{"formula": "Ti3SnO8", "sg": "P2, No. 3", "xc": "r²SCAN+rVV10", "volume [Å^3/atom]": 10.6}
{"formula": "Sr4Ti3O10", "sg": "I4/mmm", "case": "interstitial Cu", "xc": "r2SCAN meta-GGA", "remark": "may include the filling of a band", "Cu binding energy (one added atom) [eV]": -3.64}
{"formula": "BaAg5", "sg": "P6/mmm", "xc": "DFT (PBEsol)", "bulk elastic modulus [GPa]": 71}
{"formula": "KMgSb", "sg": "P4/nmm", "xc": "the study of doping limits (r²SCAN, against HSE06's band edges)", "E_CBM − E_pin for n-type doping [eV]": -0.12, "Fermi-level limit for hole doping, measured upward from the top of the valence band [eV]": -0.59}
{"formula": "CuAu-type InGaAs2", "case": "(112)-oriented surface", "xc": "the study of adsorption in HSE06+D4 (starting from r²SCAN's structures)", "O adsorption energy (HSE06+D4) [eV]": 1.01, "S adsorption energy (HSE06+D4) [eV]": -0.08, "ΔE_O* − ΔE_S* at the HSE06-D4 level [eV]": 1.091}
{"formula": "Cu2In2TeS3", "sg": "C2, No. 5", "case": "Zn interstitial defect (Zn_i)", "xc": "the study of a defect (r²SCAN, against HSE06's band edges)", "defect formation enthalpy at mid-gap E_F under the growth conditions most favourable to the defect [eV]": 2.06, "interstitial formation energy at mid-gap (elemental reference) [eV]": 1.15}
{"formula": "KFeF3", "sg": "Cmmm", "xc": "r²SCAN+U", "largest site-resolved magnetic moment [μ_B]": 3.46, "magnetisation μ_0M [T]": 0.00, "magnetic energy difference ΔE = E_other − E_FM (lowest-energy other order) [meV per magnetic atom]": -43, "measured": "KFeF3 (perovskite, Pm-3m): ordered moment = 4.4 μB (for Fe, neutron diffraction)"}
{"formula": "Sn2Te3", "sg": "Pnma, No. 62", "xc": "vdW-DF3-opt2", "volume [Å^3/atom]": 32.3}